DFT results

| crystal | symmetry | system | functional | remark | result |
|---|---|---|---|---|---|
| tetragonal Sn4PbSrBa2O12 | I4/mmm, #139 | - | mBJ | doubtful | directionally averaged hole effective mass (harmonic mean) 1.363 m_0 |
| trigonal In2GaP2Bi | P3m1, #156 | Se-on-P substitution (next to 1 Ga and 3 In), under -1% of biaxial strain in the (0001) plane (on the ordered crystal's own axes), 25% Se | DFT (PBEsol) | - | lattice parameter a 4.213 Å; c-axis lattice parameter 10.84 Å; mean dopant–neighbour distance over the 4 closest atoms 2.678 Å; relative variation of the volume per atom 3.272 % |